Computed values

| compound | symmetry | method | highest polar longitudinal frequency [cm-1] |
|---|---|---|---|
| SrAs | P-6m2, no. 187 | r²SCAN and r²SCAN+rVV10 | 209 |
| CaP | P-6m2, no. 187 | r²SCAN | 349 |
| Ba2CaTe3 | P-3m1, no. 164 | r²SCAN and r²SCAN+rVV10 | 200 |
| ZrTe5 | Cm, no. 8 | r²SCAN and r²SCAN+rVV10 | 223 |
| ordered Hg0.2Cd0.8Te | R3m, no. 160 | r²SCAN and r²SCAN+rVV10 | 164 |
| Fe4O5 | Cmcm | r²SCAN+U and HSE06 | 627 |
| CaInAlS4 | Cmcm, no. 63 | r²SCAN | 502 |
| BaTaNbS6 | P3, no. 143 | r²SCAN and r²SCAN+rVV10 | 406 |
| Rb4CaBr6 | R-3c, no. 167 | r²SCAN and r²SCAN+rVV10 | 224 |
| BaSnS2 | P21/c, no. 14 | r²SCAN and r²SCAN+rVV10 | 309 |
| NaGeSbO5 | C2/c | r²SCAN | 890 |
| RbNdTe2 | R-3m | r²SCAN and r²SCAN+rVV10 | 161 |
| La3InSe6 | Cmc21, no. 36 | r²SCAN and r²SCAN+rVV10 | 238 |
| dolomite-type MgSn(BO3)2 | - | r²SCAN | 1413 |
| MgCoCr4O8 | I-4m2, no. 119 | r²SCAN+U and HSE06 | 729 |
| Na2TiO3 | C2/c | r²SCAN | 859 |